First-principles data

zinc-blende BP in F-43m, Cr on B's site
functional: r2SCAN with HSE06 band edges
remark: less sure for a partly filled d or f shell; this method missed its lab check
(0/+) thermodynamic transition level above the valence band edge: 1.03 eV
(0/+) thermodynamic transition level below the conduction band edge: 0.93 eV
(-/0) thermodynamic transition level above the valence band edge: 1.75 eV
(-/0) thermodynamic transition level below the conduction band edge: 0.21 eV

ZrHfO₄ in P1̄, #2, H substituting for O (H_O), ordered alloy, Wyckoff 2i, site environment 1 Hf + 2 Zr + 1 O, d_avg = 2.20 Å
functional: r2SCAN with HSE06 band edges + a polaron self-interaction correction
remark: the carriers may be the host's own; a charge may not be stable; the host's gap may be too narrow; the carriers probably lie mostly on the host's atoms; this method missed its lab check
(0/+) thermodynamic transition level above the valence band edge: 4.78 eV
(0/+) thermodynamic transition level below the conduction band edge: 0.60 eV

wurtzite AlN in P63mc, Cd on Al's site, in its lowest form at each charge
functional: HSE06
remark: not checked against measurements
(-/0) thermodynamic transition level above the valence band edge: 1.00 eV
pressure derivative of the (0/-1) level position above the valence-band maximum: 3 meV/GPa
pressure coefficient of the (0/-1) transition level relative to the conduction band, as depth below the CBM: 41 meV/GPa

alpha-quartz SiO2 in P3221, F on O's site, net spin 0 μB at charge +1 and 1 μB at charge 0
functional: DD-r2SCAN
remark: one charge is never the lowest (negative U)
(0/+) thermodynamic transition level above the valence band edge: 7.18 eV
(0/+) thermodynamic transition level below the conduction band edge: 3.40 eV

monoclinic HfO₂, native O interstitial (Oᵢ), spin magnetic moments of 1 and 0 μB in charge states +1 and 0, respectively
functional: DD-r2SCAN
(0/+) thermodynamic transition level above the valence band edge: 1.33 eV
(0/+) thermodynamic transition level below the conduction band edge: 5.25 eV

diamond-cubic Ge in Fd3̄m, #227, substitutional Mg (Mg_Ge)
functional: HSE06
remark: an unsure finite-size correction; spin-orbit coupling matters here, and is left out; may be too deep; a charge may not be stable; this method missed its lab check
(-/0) thermodynamic transition level above the valence band edge: 0.18 eV
(-/0) thermodynamic transition level below the conduction band edge: 0.57 eV
(2-/-) thermodynamic transition level above the valence band edge: 0.41 eV
(2-/-) thermodynamic transition level below the conduction band edge: 0.35 eV
experiment: Ge (Fd-3m): defect level above the valence band 35.83 meV (for Mg, neutral acceptor, ground state, derived from excitation line positions, infrared excitation spectrum), defect level above the valence band 35.85 meV (for Mg, neutral double acceptor, optical absorption and/or photoconductivity)

Si₂ON₂ in Cmc2₁, #36, Pt substituting for Si (Pt_Si)
functional: DD-RSH-CAM
remark: spin-orbit coupling matters here, and is left out; less sure for a partly filled d or f shell; the host's gap may be too wide
(0/+) thermodynamic transition level above the valence band edge: 1.73 eV
(0/+) thermodynamic transition level below the conduction band edge: 6.38 eV
(-/0) thermodynamic transition level above the valence band edge: 3.19 eV
(-/0) thermodynamic transition level below the conduction band edge: 4.91 eV
(2-/-) thermodynamic transition level above the valence band edge: 4.98 eV
(2-/-) thermodynamic transition level below the conduction band edge: 3.13 eV

an extra Na atom in organosilicate glass (SiCOH) with CH2 as a quarter of its bridges, mean over cells' lowest sites
functional: HSE06 on r2SCAN geometries
remark: not checked against measurements; the glass is a bond-switching model; charge or spin leaves the guest in some cells; an electronic state is unsure
(0/+) thermodynamic transition level above the valence band edge: 5.47 eV

GaInZnO₄ in R3m, #160, interstitial Cr atom (Crᵢ)
functional: HSE06
remark: a lower state may be missing; less sure for a partly filled d or f shell; the host's gap may be too narrow; this method missed its lab check
(2+/3+) thermodynamic transition level above the valence band edge: 2.58 eV
(2+/3+) thermodynamic transition level below the conduction band edge: 0.45 eV

vacancy of Hf beside a vacancy of S in free-standing monolayer 1T-HfS2
functional: r2SCAN+rVV10
remark: such values missed their lab check
(0/2+) thermodynamic transition level above the valence band edge: 0.18 eV
(0/2+) thermodynamic transition level below the conduction band edge: 1.44 eV
vacuum-aligned ε(+2/0): -6.53 eV
(2-/0) thermodynamic transition level above the valence band edge: 1.23 eV
(2-/0) thermodynamic transition level below the conduction band edge: 0.39 eV
vacuum-aligned ε(0/-2): -5.48 eV

BN in F4̄3m, #216, interstitial Cr atom (Crᵢ)
functional: HSE06
remark: a lower state may be missing; less sure for a partly filled d or f shell; the host's gap may be too narrow; this method missed its lab check
(+/2+) thermodynamic transition level above the valence band edge: 1.46 eV
(+/2+) thermodynamic transition level below the conduction band edge: 4.33 eV
(0/+) thermodynamic transition level above the valence band edge: 3.00 eV
(0/+) thermodynamic transition level below the conduction band edge: 2.79 eV

Zr on Mo's site beside a vacancy of S in free-standing monolayer 2H-MoS2
functional: rev-vdW-DF2
remark: such values missed their lab check
(0/+) thermodynamic transition level above the valence band edge: -0.23 eV
(0/+) thermodynamic transition level below the conduction band edge: 1.96 eV
vacuum-aligned ε(+1/0): -6.39 eV
(-/0) thermodynamic transition level above the valence band edge: 0.66 eV
(-/0) thermodynamic transition level below the conduction band edge: 1.07 eV
vacuum-aligned ε(0/-1): -5.50 eV

β-Si₃N₄ in P6₃/m, #176, Y substituting for Si (Y_Si), spin state with total moment 1 μB for defect charge -2 and 0 μB for defect charge -3, metastable form of the defect at charge -2
functional: HSE06
remark: one charge is never the lowest (negative U)
(3-/2-) thermodynamic transition level above the valence band edge: 4.98 eV
(3-/2-) thermodynamic transition level below the conduction band edge: 0.78 eV

cubic GaAs, vacancy–Si defect pair (V_As–Si_Ga), spin magnetic moments of 0 and 1 μB in charge states 0 and -1, respectively
functional: DD-r2SCAN
remark: the same atoms are lower as another defect
(-/0) thermodynamic transition level above the valence band edge: 1.09 eV
(-/0) thermodynamic transition level below the conduction band edge: 0.25 eV

rutile TiO₂ in P4₂/mnm, #136, Ir substituting for Ti (Ir_Ti)
functional: HSE06
remark: spin-orbit coupling matters here, and is left out; less sure for a partly filled d or f shell; the host's gap is unsure
(-/0) thermodynamic transition level above the valence band edge: 1.92 eV
(-/0) thermodynamic transition level below the conduction band edge: 1.49 eV

MgO in Fm-3m, As on O's site
functional: HSE06
remark: an unsure finite-size correction; a charge may not be stable; the host's gap may be too narrow; not checked against measurements
(4+/5+) thermodynamic transition level above the valence band edge: 0.96 eV
(4+/5+) thermodynamic transition level below the conduction band edge: 5.58 eV

single interstitial Cu atom in a-Y₂Si₂O₇, cell average, taking the minimum-energy configuration from each cell
functional: r2SCAN+rVV10 on r2SCAN geometries
remark: not checked against measurements; a learned potential made the glass
(+/2+) thermodynamic transition level above the valence band edge: 1.56 eV
(-/+) thermodynamic transition level above the valence band edge: 3.41 eV

α-Al₂O₃, As substituting for Al (As_Al)
functional: r2SCAN with HSE06 band edges
remark: an unsure finite-size correction; the host's gap may be too narrow
(4-/2-) thermodynamic transition level above the valence band edge: 7.62 eV
(4-/2-) thermodynamic transition level below the conduction band edge: 0.49 eV

4H-SiC, interstitial Na atom (Naᵢ)
functional: HSE06 + a hydrogenic model with r2SCAN's band mass
remark: a lower state may be missing; the host's gap may be too narrow; this method missed its lab check
(0/+) thermodynamic transition level above the valence band edge: 3.09 eV
(0/+) thermodynamic transition level below the conduction band edge: 0.05 eV

macedonite (TiPbO₃), interstitial W atom (Wᵢ)
functional: HSE06
remark: a lower state may be missing; spin-orbit coupling matters here, and is left out; less sure for a partly filled d or f shell; the host's gap is unsure; the guest may have taken a host atom's site; this method missed its lab check
(3+/5+) thermodynamic transition level above the valence band edge: 1.93 eV
(3+/5+) thermodynamic transition level below the conduction band edge: 1.21 eV

zinc-blende GaP in F-43m, vacancy of Ga, in its lowest form at each charge
functional: HSE06
remark: not checked against measurements
(3-/2-) thermodynamic transition level above the valence band edge: 1.12 eV
pressure derivative of the (-2/-3) level position above the valence-band maximum: -8 meV/GPa
pressure coefficient of the (-2/-3) transition level relative to the conduction band, as depth below the CBM: -12 meV/GPa

monoclinic ZrO₂ in P2₁/c, #14, Os substituting for Zr (Os_Zr), spin magnetic moments of 2 and 3 μB in charge states +2 and +1, respectively
functional: DD-r2SCAN
(+/2+) thermodynamic transition level above the valence band edge: 1.59 eV
(+/2+) thermodynamic transition level below the conduction band edge: 4.42 eV

ferroelectric TaLiO₃, interstitial W atom (Wᵢ)
functional: HSE06
remark: a lower state may be missing; spin-orbit coupling matters here, and is left out; less sure for a partly filled d or f shell; the host's gap is unsure; this method missed its lab check
(0/+) thermodynamic transition level above the valence band edge: 4.71 eV
(0/+) thermodynamic transition level below the conduction band edge: 0.78 eV

Sn-substitutional Sb in freestanding ML SnO
functional: HSE06
remark: the defect holds the carrier little better than the perfect sheet does; such values missed their lab check
(2-/-) thermodynamic transition level above the valence band edge: 3.52 eV
(2-/-) thermodynamic transition level below the conduction band edge: 0.47 eV
vacuum-aligned ε(-1/-2): -2.58 eV